Calculated properties

Crystal & System & Theory & Remark & (+1/0) charge transition level above the VBM of orthorhombic Hf$_{0.5}$Zr$_{0.5}$O$_2$ [eV] \\
\hline
O vacancy with added 2 F near the interface of orthorhombic Hf0.5Zr0.5O2(100) on amorphous SiO2 & within orthorhombic-phase Hf$_{0.5}$Zr$_{0.5}$O$_2$ at a distance of 0.3 Å from interface 1 & TASK & one site in one model; the same calculation in HSE06 missed its lab check & 0.31 \\